First-principles data

crystal	symmetry	case	method	remark	result
(As0.3665Sb0.6335)2Te3	R-3m, no. 166	configurationally random alloy	DFT-HSE06	-	calculated band gap 0.5 eV
h-boron nitride	P6_3/mmc, no. 194	interstitial Al atom	r2SCAN+rVV10 with HSE06 band edges	further charges may be stable	transition level below conduction band (-1/-2) 0.13 eV